First-principles data

r²SCAN predicts that YPbCo3O7 in Cm has a net magnetic moment of 0.00 μB per atom. LDA gives W4VN5 in I4/m (on the lattice of Nb4VN5) a net magnetic moment of 0.20 μB per atom. rSCAN predicts that CaLa2FeO6 in #148 (keeping the SrLa2FeO6 lattice) has a net magnetic moment of 0.40 μB per atom. PBE+U predicts that GeMn3CoO7 in #173 has a net magnetic moment of 1.17 μB per atom. PBE predicts that VSi4C4Sn in #44 has a net magnetic moment of 0.21 μB per atom. PBEsol predicts that ScBi2FeO6 in R3 (at 20 GPa) has a net magnetic moment of 0.10 μB per atom. PBE gives PdCo2RuGe2 in P-6m2 (at 10 GPa) (remark: doubtful) a net magnetic moment of 0.27 μB per atom. PBE predicts that K2NiGaAs2 in Cmce has a net magnetic moment of 0.00 μB per atom. LDA gives MnBi2Se2Te2 in R3m (-1% biaxial strain in the (0001) plane) a net magnetic moment of 0.71 μB per atom. PBEsol gives MnCoS in #215 a net magnetic moment of 1.17 μB per atom. PBE+U gives Li2EuGaF7 in Imma a net magnetic moment of 0.64 μB per atom. PBEsol+U predicts that a two-dimensional crystal of copper(II) chloride (+1.5% in-plane uniaxial strain perpendicular to the shortest lattice vector) (remark: doubtful: it relaxed to a cell whose proportions differ from the given one's by over 8%) has a net magnetic moment of 0.33 μB per atom.